Calculated properties

ordered PbS₀.₅Se₀.₅, free-standing 2D crystal | PBE (remark: doubtful) | electron affinity: 2.97 eV